First-principles data

compound & space group & case & theory & remark & result \\
\hline
gas-phase dissociative electron attachment e⁻ + HfCp(NMe2)3 → HfCp(NMe2)2 + NMe2⁻ & - & - & PBE0-D3(BJ)//ωB97X-D3(BJ) & not checked against measurements & thermochemical threshold energy at 0 K 3.33 eV \\
one Cr atom on free-standing pristine monolayer 1T-HfSe2 & - & - & rev-vdW-DF2 on r2SCAN+rVV10 geometries & the same calculation in r2SCAN+rVV10 missed its lab check & binding energy (at its deepest site, against the free atom, positive if bound) 2.43 eV \\
the reaction Al(Me-amd)(CH3)2* → Al(CH3)2* + Me-amd* on Al-terminated RuAl(100) & - & Me-amd: N,N'-dimethylacetamidinate & harmonic transition-state theory on rev-vdW-DF2 & this method missed its lab check on barriers & log10 of the forward rate constant in s⁻¹ (200 °C) 5.9; log10 of the forward rate constant in s⁻¹ (300 °C) 7.5; log10 of the forward rate constant in s⁻¹ (400 °C) 8.6; log10 of the backward rate constant in s⁻¹ (300 °C, per site at unit coverages) 7.0; log10 of the reaction probability per collision from the gas (300 °C) 0.0 \\
wurtzite GaN doped with 50% Sc on the cation sites, with the dopants aligned in continuous columns along the c axis & - & Ga$_{24}$Sc$_{24}$N$_{48}$ periodic cell, no epitaxial constraint, relaxed lattice & r2SCAN+rVV10 & - & lattice constant a 3.377 Å; lattice constant c 5.130 Å \\
pristine SrO-terminated (001) facet of SrTiO$_3$ in its tetragonal phase & - & etch step CF3I(g) → CF3 (on 1 O and 2 Sr) + I (on 2 Sr) (CF3I breaking its C-I bond), cell area 1.21 nm² & rev-vdW-DF2//r2SCAN+rVV10 & not checked against measurements & activation barrier (from the adsorbed state) 1.65 eV; transition-state energy (relative to the separated reactants) 0.77 eV; reverse barrier 4.09 eV \\
ZrSiO4 & I41/amd & vacancy of O next to a vacancy of Si, charge -2 & r2SCAN & such values missed their lab check, which had only other elements & initial-state Zr 3d binding-energy shift from the perfect crystal (one atom 2.6 Å from the defect's centre) -0.97 eV; initial-state Zr 3d binding-energy shift from the perfect crystal (one atom 3.0 Å from the defect's centre) -0.07 eV; initial-state Zr 3d binding-energy shift from the perfect crystal (one atom 3.3 Å from the defect's centre) -1.41 eV; initial-state Zr 3d binding-energy shift from the perfect crystal (mean over 2 atoms 3.8 Å from the defect's centre) -1.40 eV \\
hexagonal GaN (P63mc) with Mg substituting for 6.25% of the Ga atoms (2.7×10²¹ cm⁻³) & - & neutral dopants in a periodic supercell, undoped r2SCAN lattice parameters, without SOC & LAK on r2SCAN geometries & the same calculation in HSE06 missed its lab check & calculated change in the band gap (undoped host with as many holes in jellium) 0.060 eV; rise of the absorption edge (undoped host with as many holes in jellium) 0.537 eV; optical effective mass (undoped host with as many holes in jellium) 1.47 m_e; unscreened plasma energy (undoped host with as many holes in jellium) 1.61 eV \\
clean Cu(111) & - & Cl atom (bonded to Si, and to Cu of the surface) of intact adsorbed SiMe3Cl, surface coverage 1.14 nm⁻² & RPBE ΔSCF on r2SCAN+rVV10 geometries & its lab check passed, but had no case like this; the hole is probably overscreened in this small cell & core-level Cl 2p3/2 binding energy (from the Fermi level, calibrated to one measured line) 199.69 eV \\
monoclinic hafnium(IV) oxide & - & Cu interstitial, charge 0, spin 1/2, about C1 symmetry, nucleus: O with 4 Hf at 2.12 to 2.30 Å, 2.86 Å from the atom with the most spin & HSE06 & this charge is never the stable one & net p spin on the atom (in its PAW sphere) 0.032 electrons \\
gas-phase O⁺ formation via e⁻ + YO → Y + O⁺ + 2e⁻ & - & - & ωB97M-V//ωB97X-D3(BJ) & not checked against measurements; an atom's spin-orbit lowering may be too small & thermochemical threshold energy at 0 K 20.70 eV \\
the reaction Ir(cod)Cp(g) + 5/4 CH3CH(CH3)OH(g) → Ir(s) + 13/8 cod(g) + 5/4 CH3C(CH2)OH(g) & - & cod: 1,5-cyclooctadiene & optB88-vdW//rev-vdW-DF2 & this method missed its lab check, putting depositions too far uphill & electronic reaction energy 0.36 eV; reaction free energy with each gas at 1 bar (200 °C) -0.27 eV; reaction free energy with each gas at 1 bar (300 °C) -0.40 eV; reaction free energy with each gas at 1 bar (400 °C) -0.53 eV \\
gaseous SnMe3(NMe2) & - & name: (dimethylamido)trimethyltin & ωB97M-V//ωB97X-D3(BJ) & - & change in the cation's energy on relaxing from the neutral's geometry -0.61 eV \\
reaction [Ru(NH$_3$)$_5$(H$_2$O)]²⁺ ⇌ [Ru(NH$_3$)$_5$(OH)]⁺ + H⁺ in aqueous solution & - & - & DLPNO-CCSD(T)/CBS//B3LYP-D4 plus ωB97M-V/SMD solvation with no outer waters and a literature proton hydration energy & the same calculation in ωB97M-V/SMD missed its lab check; the method's mean absolute error on like measurements is 4.4 log units & pKa at 25 °C 15.5 \\
two-atom system of uncharged Ni and Cd in free space & - & lowest electronic state found, unrestricted calculation & scalar-relativistic r2SCAN & spin-contaminated, so the true ground state's may differ & net number of unpaired spins (0.3 Å apart) 0.00; net number of unpaired spins (0.45 Å apart) 2; net number of unpaired spins (1.8 Å apart) 0.00 \\
gas-phase dissociative ionization e⁻ + BCl(OtBu) → BCl⁺ + OtBu + 2 e⁻ & - & - & PBE0-D3(BJ)//ωB97X-D3(BJ) & not checked against measurements & thermochemical threshold energy at 0 K 14.09 eV \\
gaseous ZrCl4(C2H4) & - & name: tetrachloro(ethylene)zirconium & binary-encounter-Bethe (BEB) theory on Hartree-Fock orbitals with an ωB97M-V threshold & not checked against measurements; Hartree-Fock's electronic state may differ from DFT's & electron-impact ionization rate coefficient (Maxwellian electrons, kT = 2 eV) 2.6e-16 m³/s; electron-impact ionization rate coefficient (Maxwellian electrons, kT = 3 eV) 2.8e-15 m³/s; electron-impact ionization rate coefficient (Maxwellian electrons, kT = 5 eV) 2.3e-14 m³/s; electron-impact ionization rate coefficient (Maxwellian electrons, kT = 10 eV) 1.3e-13 m³/s \\